| Compound | Case | Theory | Remark | ΔEB(In 3d) relative to the perfect crystal [eV] |
|---|---|---|---|---|
| zinc-blende indium monophosphide | pair made of a Be-for-In substitution and a S-for-P substitution, charge 0, atom: In with 3 P at 2.54 to 2.56 Å and 1 S at 2.64 Å, 2.6 Å from the defect | PBEsol ΔSCF on r2SCAN geometries | such values missed their lab check, which had only other elements; one k-point can split like atoms by about 0.3 eV | 0.30 |